Computed values

| compound | symmetry | functional | remark | result |
|---|---|---|---|---|
| Ba4Ta2O9 | C2/c | DFT-r2SCAN | - | electron effective mass at 2° from [10−1] 0.55 m_0; electron effective mass me* along the b direction 0.59 m_0; electron effective mass at 27° from [101] 4.0 m_0 |
| Ca3Al4Si2 | C2/m | DFT-r2SCAN | metallic, and in good metals electrons carry most of the heat | Pugh ratio (K/G) 1.34; speed of sound (longitudinal) 6.82 km s⁻¹; transverse acoustic velocity 4.17 km s⁻¹; Debye sound velocity vD 4.61 km s⁻¹; Debye temperature TD 480 K; κ_min 1.0 W/mK |
| La2AuGa | P4/mmm | DFT-r2SCAN | - | mean Bader effective charge QB of La 1.35 e; mean Bader effective charge QB of Au -1.42 e; mean Bader effective charge QB of Ga -1.28 e |
| CaAc2B10O19 | C2 | DFT-r2SCAN | - | energy above the convex hull 0.0 meV per atom; E_coh 6.85 eV atom⁻¹; D_calc 4.39 g/cm³; formation energy with SOC -2.940 eV atom⁻¹ |
| Mg5ZrAg6 | Immm | DFT-r2SCAN | - | nearest-neighbour Mg–Ag distance 2.87 Å; nearest-neighbour Zr–Ag distance 2.89 Å |
| Sc4PdInAl2 | R-3m | DFT-r2SCAN | - | modulus of elasticity in shear 34.5 GPa; Young's modulus E 91.5 GPa; Poisson coefficient 0.33; D_calc 4.76 g/cm³; B 87.3 GPa; universal anisotropic index 3.0 |
| CaMoB3 | P2_1/m | DFT-r2SCAN | - | Mo 4d orbital occupancy per atom 5.2; centroid of the occupied Mo 4d PDOS (EF = 0) -3.11 eV; B 2p orbital occupancy per atom 2.6; centroid of the occupied B 2p PDOS (EF = 0) -4.31 eV |
| Rh4Ga3Ge | P4/mmm | DFT-r2SCAN | - | Vzz(Rh) 2.36 ×10²¹ V/m²; Rh quadrupolar asymmetry parameter ηQ 0.78; Vzz(Ge) -2.92 ×10²¹ V/m²; Ge quadrupolar asymmetry parameter ηQ 0.00; magnitude of CQ(Ge) 13.9 MHz; highest zero-field quadrupole resonance frequency of the Ge nuclei 2.31 MHz |